compound & space group & theory & result \\
\hline
Zr2S3Te & P3m1 & BEEF-vdW & density of states N(E) averaged over approximately E_F ± 0.2 eV 0.288 states/eV per atom \\
IrPtCuAl & Pmmm & hybrid DFT (HSE06) & density of states N(E) averaged over approximately E_F ± 0.2 eV 0.284 states/eV per atom; avg. Fermi velocity v_F 6.028 10⁵ m/s; G_H 87.20 GPa; VRH-averaged elastic modulus E 232.2 GPa; polycrystalline Poisson's ratio ν (Hill average) 0.332; v_L (polycrystal) 4.833 km/s \\